Calculated properties

lead titanate (space group No. 2), Sb-on-Pb substitution (SbPb), 1 in 8 / PBEsol (remark: doubtful) / total spin magnetic moment of the cell 0.333 Bohr magnetons / maximum spin magnetic moment on a single atom 0.062 Bohr magnetons
AlGaNP (space group No. 156), neutral vacancy on the N sublattice (VN) (next to 4 Al), under -1% of biaxial strain in the (0001) plane (on the ordered crystal's own axes), 32-atom cell / PBE0 (remark: doubtful) / total spin magnetic moment of the cell 0.500 Bohr magnetons / maximum spin magnetic moment on a single atom 0.060 Bohr magnetons
β-silicon nitride, C-on-N substitution (CN) (site 1 of 2), 1 in 16 / PBE / total spin magnetic moment of the cell 0.999 Bohr magnetons / maximum spin magnetic moment on a single atom 0.359 Bohr magnetons
rock-salt MgS (space group Fm-3m), neutral Mg interstitial, 54-atom cell / LAK (remark: doubtful: the moment doesn't fit the electron count, so bands are partly filled on this k-mesh) / total spin magnetic moment of the cell 1.25 Bohr magnetons / maximum spin magnetic moment on a single atom 0.054 Bohr magnetons
AlB2P3 (space group No. 36), Hg-on-Al substitution (HgAl), 1 in 12 / HSE06 (remark: doubtful) / total spin magnetic moment of the cell 1 Bohr magnetons
Mg4ZrSnO8 (space group P2/m), Bi substituting for Mg (site 2 of 2), 25% Bi / r2SCAN (remark: doubtful) / total spin magnetic moment of the cell 0.250 Bohr magnetons / maximum spin magnetic moment on a single atom 0.134 Bohr magnetons
2H-tungsten diselenide, neutral vacancy on the W sublattice (VW), 24-atom cell / r²SCAN+rVV10 (remark: doubtful) / total spin magnetic moment of the cell 0.184 Bohr magnetons / maximum spin magnetic moment on a single atom 0.029 Bohr magnetons
I4MnPb (space group No. 166), Br-on-I substitution (BrI) (next to 3 Mn), 1 in 16 / r²SCAN+rVV10 / total spin magnetic moment of the cell 20 Bohr magnetons / maximum spin magnetic moment on a single atom 4.574 Bohr magnetons
Ba3SrS4 (space group Pm-3m), neutral Sr vacancy, 32-atom cell / WC (remark: doubtful: the moment doesn't fit the electron count, so bands are partly filled on this k-mesh) / total spin magnetic moment of the cell 1.213 Bohr magnetons / maximum spin magnetic moment on a single atom 0.126 Bohr magnetons
CdCuMg4O6 (space group No. 10), N-on-O substitution (NO) (site 1 of 4), 16.7% N / r2SCAN (remark: doubtful) / total spin magnetic moment of the cell 2 Bohr magnetons
HfSe2, neutral Se vacancy in a sheet, 36-atom cell / r2SCAN (remark: doubtful) / total spin magnetic moment of the cell 0.500 Bohr magnetons / maximum spin magnetic moment on a single atom 0.026 Bohr magnetons
MoO4W (space group No. 187), neutral vacancy on the Mo sublattice (VMo), 24-atom cell / LDA (remark: doubtful) / total spin magnetic moment of the cell 0.102 Bohr magnetons / maximum spin magnetic moment on a single atom 0.022 Bohr magnetons